Simulation summary

crystal, symmetry, case, method, remark, E_form [eV]
hexagonal Sc3O, P6_322, "C_{i}⁰ defect, 24-atom supercell, O-rich conditions", MACE-MPA-0 (machine-learned potential), -, -1.14
Y2NiZn7, P-4m2, "neutral Zn interstitial, 30-atom cell, from the pure elements", PBEsol, -, 0.46
cubic CoS2, Pa-3, "Va_{S}⁰ defect, 24-atom supercell, Co-rich conditions", SevenNet-l3i5 (machine-learned potential), -, 0.40
monoclinic MnCl4, P2/c, "Cl_{i}⁰ defect, 30-atom supercell, Cl-rich conditions", HSE06, doubtful: it includes the strain energy of another functional's geometry, 0.54
cubic LaYAl2, Fm-3m, "Va_{Y}⁰ defect, 32-atom cell, chemical potentials of the pure elements", r2SCAN+SOC, doubtful, 2.40
monoclinic Ru3Pt4NiAl4, Cm, "Pt_{Al}⁰ defect (next to 4 Pt and 3 Ru), 36-atom cell, chemical potentials of the pure elements", HSE06, doubtful: it includes the strain energy of another functional's geometry, 1.66
Rb2Po3, Cc, "neutral Po vacancy (site 1 of 3), 30-atom cell, Rb-rich", PBEsol, -, -0.15
monoclinic Cd4HgS2Se3, Cm, "Va_{Se}⁰ defect (next to 3 Cd and 1 Hg), 30-atom cell, chemical potentials of the pure elements", AM05, doubtful: it includes the strain energy of another functional's geometry, 2.46
orthorhombic AgRhGeS4, Imma, "Va_{Ge}⁰ defect, 28-atom cell, chemical potentials of the pure elements", r2SCAN, -, 4.25
trigonal GaAl3As4, P3m1, "Ga_{As}⁰ defect (site 7 of 8), 64-atom cell, chemical potentials of the pure elements", PBEsol, doubtful, 2.63
ScAsSe, I4/mmm, "neutral Sc vacancy, 30-atom cell, from the pure elements", LDA, doubtful: it includes the strain energy of another functional's geometry, 5.53
orthorhombic Sc5InN6, Pmmm, "N_{i}⁰ defect, 48-atom cell, chemical potentials of the pure elements", PET-OMat-S (machine-learned potential), -, 3.42
monoclinic HfTiS2Se2, P2/m, "Se_{S}⁰ defect, 24-atom cell, chemical potentials of the pure elements", rev-vdW-DF2, -, 0.49
triclinic Hf2Pt3Se5Te5, P1, "Li_{i}⁰ defect, 30-atom cell, chemical potentials of the pure elements", PET-OMat-S (machine-learned potential), doubtful: it includes the strain energy of another functional's geometry, -1.05
orthorhombic Mo2SSe2Te, Pmn2_1, "Va_{Mo}⁰ defect (next to 3 S and 3 Se), 24-atom cell, chemical potentials of the pure elements", HSE06, doubtful: it includes the strain energy of another functional's geometry, 5.74
Mg2SiGeO6, P1, "neutral Mg vacancy (6-fold site), 30-atom cell, from the pure elements", PET-OMat-S (machine-learned potential), -, 5.40
Pd4NiCu3, P4/mmm, "neutral Cu vacancy (site 3 of 3), 32-atom cell, from the pure elements", r2SCAN, -, 1.18
triclinic Rh2Ga5, P-1, "Va_{Rh}⁰ defect, 28-atom supercell, Ga-rich conditions", PET-MAD-S 1.6 (machine-learned potential), -, 0.34
SnGe, P-1, "neutral Ge vacancy (site 2 of 3), 24-atom cell, Ge-rich", PBEsol, -, 1.45
rhombohedral YScO3, R3, "Va_{O}⁰ defect (site 1 of 2), 30-atom cell, chemical potentials of the pure elements", PBEsol, -, 6.63
rhombohedral RbTlBr3, R-3, "Va_{Tl}⁰ defect (site 1 of 2), 40-atom cell, chemical potentials of the pure elements", r2SCAN, -, 2.15
monoclinic Y4Sc3InN8, P2/m, "Va_{Sc}⁰ defect (site 1 of 2), 32-atom cell, chemical potentials of the pure elements", PBEsol, doubtful, 9.92
triclinic Zr2Ti4MoN7, P-1, "Va_{N}⁰ defect (next to 1 Mo, 4 Ti and 1 Zr), 42-atom cell, chemical potentials of the pure elements", LDA, doubtful: it includes the strain energy of another functional's geometry, 3.33
trigonal Y3AgIn5, P31m, "Va_{Y}⁰ defect, 27-atom cell, chemical potentials of the pure elements", PBEsol, -, 2.48
trigonal Ti5Cu3Al2, P3m1, "Va_{Al}⁰ defect (site 1 of 2), 40-atom cell, chemical potentials of the pure elements", PET-MAD-S 1.6 (machine-learned potential), -, 2.04
monoclinic NiAgCu2Al6, Cm, "Va_{Al}⁰ defect (site 5 of 6), 30-atom cell, chemical potentials of the pure elements", vdW-DF2, doubtful: it includes the strain energy of another functional's geometry, -0.17
triclinic MoTlOI4, P1, "I_{Tl}⁰ defect, 28-atom cell, chemical potentials of the pure elements", LDA, not the ground state; doubtful: it includes the strain energy of another functional's geometry, 0.94
rhombohedral BiRu3O6, R3, "H_{i}⁰ defect, 30-atom cell, chemical potentials of the pure elements", r2SCAN+D3(BJ), -, 0.23
monoclinic Zr2Nb2WC5, Cm, "W_{Nb}⁰ defect (site 2 of 2), 30-atom cell, chemical potentials of the pure elements", TM, doubtful: it includes the strain energy of another functional's geometry, 1.37
orthorhombic Zr2PtPd5, Pbam, "Va_{Pt}⁰ defect, 32-atom cell, chemical potentials of the pure elements", PET-OMAD-S (machine-learned potential), -, 2.69
GaAl4P2As3, R3m, "neutral As-on-Ga antisite, 70-atom cell, from the pure elements", r2SCAN+D4, -, 2.54
Be2Zn2STe3, P-4m2, "neutral Te vacancy (next to 4 Zn), 32-atom cell, from the pure elements", PET-OMAD-S (machine-learned potential), -, 2.77